Calculations on gaseous SiH2Et (name: ethyldihydridosilicon) with binary-encounter-Bethe (BEB) theory on Hartree-Fock orbitals with an ωB97M-V threshold (remark: not checked against measurements) yield an electron-impact ionization rate constant (Maxwellian EEDF, T_e = 2 eV) of 4.4e-16 m³/s, an electron-impact ionization rate constant (Maxwellian EEDF, T_e = 3 eV) of 2.7e-15 m³/s, an electron-impact ionization rate constant (Maxwellian EEDF, T_e = 5 eV) of 1.5e-14 m³/s and an electron-impact ionization rate constant (Maxwellian EEDF, T_e = 10 eV) of 7.4e-14 m³/s.
With binary-encounter-Bethe (BEB) theory on Hartree-Fock orbitals with an ωB97M-V threshold, we obtain for gaseous HfH(vinyl)3 (name: hydridotrivinylhafnium) (remark: not checked against measurements; Hartree-Fock's electronic state may differ from DFT's) an electron-impact ionization rate constant (Maxwellian EEDF, T_e = 2 eV) of 6e-16 m³/s, an electron-impact ionization rate constant (Maxwellian EEDF, T_e = 3 eV) of 4.7e-15 m³/s, an electron-impact ionization rate constant (Maxwellian EEDF, T_e = 5 eV) of 2.9e-14 m³/s and an electron-impact ionization rate constant (Maxwellian EEDF, T_e = 10 eV) of 1.4e-13 m³/s.